Simulation summary

atomic Br adsorbed on Mo(110) precovered with 8.0 N per nm², 1.12 nm² cell; rev-vdW-DF2; nearest-neighbour Br_ads–Mo_surf distance: 2.63 Å
electron-attachment-induced OH loss from gas-phase WF5(OH) giving WF5⁻; r2SCAN-D4//ωB97X-D3(BJ) (remark: not checked against measurements); thermochemical reaction threshold ΔE(0 K): 2.27 eV
As in place of one N atom in the top plane of the TiN(100) surface, As does not stay on-site when relaxed; r2SCAN+rVV10 on rescaled rev-vdW-DF2 geometries (remark: the same calculation in rev-vdW-DF2 missed its lab check on pure metals; reference state: run without spin, though it may be magnetic); impurity segregation energy, E(this site) − E(same site type 4.3 Å deep): -5.59 eV
polar orthorhombic (Pca21) ZrO2 with Y on 6.25% of the cation sites and compensating vacancies on 1.56% of the O sites, (111) film at +1% biaxial strain, one quasi-random Zr30Y2O63 cell; r2SCAN meta-GGA (remark: not checked against measurements); theoretical band gap (counting any defect levels): 3.8 eV
acid hydrolysis of the P–O bond in PO(OH)2-OPO(OH)2 (a cluster model of phosphosilicate glass) by H3O⁺ in aqueous solution, explicit solvation by 3 further H2O, 1 mol dm⁻³ etchant, by an associative mechanism; PBE0-D3(BJ)/SMD//B3LYP-D4 (remark: this method missed its lab check; probably too high, as the hydronium must stay beside the bond); ΔG of the reactant complex vs. separated reactants (25 °C): -18.3 kJ/mol; free energy ΔG of the reaction intermediate referenced to infinitely separated reactants (adduct, 25 °C): 71.5 kJ/mol; free energy of the second transition state (P–O bond breaking and 3 hydrogen transfers) with respect to the isolated reactants at 25 °C: 68.6 kJ/mol; Gibbs free energy change from the separated reactants to the product complex at 25 °C: -32.6 kJ/mol
surface reaction CHCHCHCHC(ads) + O(ads) → CCHCHCHC(ads) + OH(ads) on Ru(0001); harmonic transition-state theory on rev-vdW-DF2 (remark: this method missed its lab check on barriers); base-10 logarithm of the per-site forward rate constant in s⁻¹ at 200 °C and unit coverages: -0.6; base-10 logarithm of the per-site forward rate constant in s⁻¹ at 300 °C and unit coverages: 1.9; base-10 logarithm of the per-site forward rate constant in s⁻¹ at 400 °C and unit coverages: 3.6; 300 °C reverse rate constant per site at unit coverages, log10(k/s⁻¹): 4.2
the reaction Sc(N(CH3)2)3* + H* → Sc(N(CH3)2)2* + HN(CH3)2* on Al/Sc-terminated Al3Sc(111); rev-vdW-DF2 (remark: this method puts whole depositions too far uphill); ΔE of reaction with adsorbates at infinite separation: 0.24 eV
6.25 cat.% La + 6.25 cat.% Al co-doped tetragonal HfO2 (P42/nmc) with compensating O vacancies on 3.12% of O sites, fully relaxed Hf28La2Al2O62 supercell, one special quasi-random structure; r2SCAN+rVV10 (remark: the tetragonal cell is distorted, and is tetragonal only on average); ECN of O: 3.1; mean bond length around O: 2.104 Å
monolayer 1T-PtSe2 (free-standing) containing O2_Se; r2SCAN+rVV10 + spin-orbit coupling (remark: the same atoms are lower as another defect; such values missed their lab check); acceptor ionization energy (0/-1): 1.68 eV; acceptor level (0/-1) below Ec: -0.28 eV; ε(0/-1) vs. vacuum: -4.07 eV
bixbyite In2O3 [Ia-3], complex of substitutional C on the O site and substitutional Mo on the In site (C_O–Mo_In), charge +3, C1 symmetry, local vibrational mode: the 2nd highest of 2; PBEsol at r2SCAN's lattice (remark: its lab check passed, but had no case like this); harmonic wavenumber ν̃: 664 cm⁻¹
neutral W atom interacting with a neutral Au atom in vacuum, collision: head-on, energy: CM frame, electronic state: lowest found; scalar-relativistic PBE0 (remark: not checked against measurements); r_min at 1000 eV: 0.773 Å; r_min at 3000 eV: 0.586 Å
polar orthorhombic (Pca21) ZrO2 with La on 6.25% of the cation sites and compensating vacancies on 1.56% of the O sites, (001) film at +3% biaxial strain, one quasi-random Zr30La2O63 cell, single domain, axis 1 the long one and 3 along the polarization as counted from fluorite; GGA-PBEsol (remark: not checked against measurements); elastic stiffness C44: 67 GPa; elastic stiffness C55: 29 GPa; elastic stiffness C66: 65 GPa